HISS predicts that V_O near the Al₂O₃/Al₀.₂₅Ga₀.₇₅N(0001) interface (N-face (0001̄) Al₀.₂₅Ga₀.₇₅N/a-Al₂O₃ interface 2, site 3.2 Å into the Al₂O₃, bonded to 3 Al) (remark: one site in one model; shallow levels aren't counted; includes a wider rearrangement of the stack; a lower structure may be missing) has a stable charge state q at E_F = E_V (Al₀.₂₅Ga₀.₇₅N) of 2 e and a stable defect charge state at E_F = E_C of Al₀.₂₅Ga₀.₇₅N of 0.00 e.
HSE predicts that an N vacancy near the interface of Si3N4 on the polar faces of Al0.25Ga0.75N (3.4 Å into the amorphous Si3N4 from interface 1, the metal face, (0001), of Al0.25Ga0.75N against Si3N4, at a site bonded to 3 Si) (remark: one site in one model; shallow levels aren't counted; includes a wider rearrangement of the stack) has a stable charge state q at E_F = E_V (Al₀.₂₅Ga₀.₇₅N) of 1 e and a stable defect charge state at E_F = E_C of Al₀.₂₅Ga₀.₇₅N of -1 e.